Simulation summary

Q: What does r2SCAN ΔSCF on r2SCAN+rVV10 geometries give for a B atom (in BF2; bonded to 2 F, and to N of the surface) of reacted BF3 (split into BF2 (on N and Si) and F (on Si)) on bare β-Si3N4(0001) (coverage 0.67 per nm²) (remark: not checked against measurements; the surface is metastable, as it has a lower form; other products may be lower)?
A: The initial-state B 1s chemical shift referenced to B bonded to 3 F atoms in the free BF₃ molecule is 0.40 eV.